DFT results

At the DFT-r2SCAN level, FeCoC in P2/m (spins parallel) shows a D(E) averaged from about 0.4 eV below to about 0.4 eV above EF of 0.726 states/eV per atom, a spin polarization P close to the Fermi level of -52.88 % and a largest local magnetic moment (spin contribution) of 2.226 μ_B. According to DFT-HSE06, D0c Pt₃Al has a D(E) averaged from about 0.4 eV below to about 0.4 eV above EF of 0.389 states/eV per atom. According to DFT-PBEsol, Na2VS2F in C2/m has a D(E) averaged from about 0.4 eV below to about 0.4 eV above EF of 0.436 states/eV per atom, a modulus of rigidity (Hill average) of 34.54 GPa, an E_VRH of 85.45 GPa, a largest local magnetic moment (spin contribution) of 1.417 μ_B, a Poisson's ratio (Hill) of 0.237 and a polycrystalline P-wave velocity of 5.594 km s⁻¹. At the optPBE-vdW level, BaCaZn₂Sn₂ in Imm2, orthorhombic (at a pressure of 4 GPa) shows a D(E) averaged from about 0.4 eV below to about 0.4 eV above EF of 0.301 states/eV per atom. At the r2SCAN+D3(BJ) level, SnMo₂Se₈ in P3̄m1, trigonal shows a D(E) averaged from about 0.4 eV below to about 0.4 eV above EF of 0.533 states/eV per atom. At the DFT-HSE06 level, TaNbWMo in F4̄3m, cubic shows a D(E) averaged from about 0.4 eV below to about 0.4 eV above EF of 0.640 states/eV per atom. At the DFT-r2SCAN level, Zr2Li3Ga in Fmmm shows a D(E) averaged from about 0.4 eV below to about 0.4 eV above EF of 0.512 states/eV per atom. At the SOGGA level, V₆WPd in Cmmm, orthorhombic shows a D(E) averaged from about 0.4 eV below to about 0.4 eV above EF of 0.915 states/eV per atom. According to r2SCAN+rVV10, Mo₄Co₂NiAg in Pmm2, orthorhombic (in the Mo₄Co₂CuNi lattice) has a D(E) averaged from about 0.4 eV below to about 0.4 eV above EF of 0.771 states/eV per atom. According to r2SCAN-L, WMnFeGa in P4₂22, tetragonal has a D(E) averaged from about 0.4 eV below to about 0.4 eV above EF of 0.504 states/eV per atom. According to DFT-PBEsol, Pt₆AlIn in I4/mmm, tetragonal has a D(E) averaged from about 0.4 eV below to about 0.4 eV above EF of 0.627 states/eV per atom. At the DFT-PBEsol level, LiMgPdSn in P4₂22, tetragonal shows a D(E) averaged from about 0.4 eV below to about 0.4 eV above EF of 0.288 states/eV per atom and an energy relative to the ordered F4̄3m structure of 73.15 meV per atom.